Simulation summary

| crystal | symmetry | method | calculated Eg (direct) [eV] |
|---|---|---|---|
| Hf2GeN4 | P4122, No. 91 | DFT (r2SCAN) | 2.37 |
| Li3Cd8VS12 | P-4 | hybrid DFT (HSE06) | 1.39 |